Computed values

r2SCAN predicts that LaYIn2 (Pmmm) has a 5d-projected electron count per La site in the occupied bands of 2.2, a DOS-weighted average of E − EF over occupied La 5d states of -1.76 eV, a 4f-projected electron count per La site in the occupied bands of 0.1, a DOS-weighted average of E − EF over occupied La 4f states of -1.05 eV, a 4d-projected electron count per Y site in the occupied bands of 2.0 and a DOS-weighted average of E − EF over occupied Y 4d states of -1.95 eV.
r2SCAN gives Nd2MgIrO6 (P21/c) a 5d-projected electron count per Nd site in the occupied bands of 1.2, a VBM-referenced center of mass of the occupied Nd 5d partial DOS of -4.26 eV, a 5d-projected electron count per Ir site in the occupied bands of 6.7, a VBM-referenced center of mass of the occupied Ir 5d partial DOS of -3.49 eV, a 2p-projected electron count per O site in the occupied bands of 5.0 and a VBM-referenced center of mass of the occupied O 2p partial DOS of -3.82 eV.
r²SCAN+rVV10 predicts that RbPbYTe3 (P21/m) has a 4p-projected electron count per Rb site in the occupied bands of 6.0, a VBM-referenced center of mass of the occupied Rb 4p partial DOS of -11.42 eV, a 6s-projected electron count per Pb site in the occupied bands of 1.8, a VBM-referenced center of mass of the occupied Pb 6s partial DOS of -8.01 eV, a 6p-projected electron count per Pb site in the occupied bands of 2.1 and a 4d-projected electron count per Y site in the occupied bands of 1.8.
r2SCAN predicts that InPaGe2O8 (I-4m2) has a 5f-projected electron count per Pa site in the occupied bands of 1.3, a VBM-referenced center of mass of the occupied Pa 5f partial DOS of -1.86 eV, a 4s-projected electron count per Ge site in the occupied bands of 0.6, a VBM-referenced center of mass of the occupied Ge 4s partial DOS of -6.70 eV, a 4p-projected electron count per Ge site in the occupied bands of 0.9 and a VBM-referenced center of mass of the occupied Ge 4p partial DOS of -3.59 eV.